Computed values

At the GGA-PBEsol level, a sheet of ZrSSe shows a lattice constant a of 3.681 Å, a ⟨d_NN⟩ of 2.587 Å, a thickness t measured between outermost atomic centres of 3.025 Å, a minimum first-shell distance around Zr of 2.540 Å and a distance from zirconium to the furthest atom in its first coordination sphere of 2.681 Å. According to PET-OMat-S (machine-learned potential), Mg4N (Pm-3m, #221) has an E_form of -0.20 eV/atom.